First-principles data

| Compound | Case | Functional | Remark | Binding energy (positive if bound) relative to a free CH3 radical (charge 0 before and after) [eV] | Binding energy (positive if bound) relative to a free CH3 radical (Fermi level at the VBM of Si) [eV] | Binding energy (positive if bound) relative to a free CH3 radical (Fermi level at mid-gap of Si) [eV] | Binding energy (positive if bound) relative to a free CH3 radical (Fermi level at the CBM of Si) [eV] |
|---|---|---|---|---|---|---|---|
| Si dangling bond (backed by two N and one O) with an added CH₃ near the Si₄O₅N₂/Si(001) interface | at a depth of 1.9 Å in amorphous Si₄O₅N₂ from interface 1 | r2SCAN | one site in one model; the site was built around H, so may be tight; a lower structure may be missing; not checked against measurements | 3.60 | 2.91 | 3.29 | 3.60 |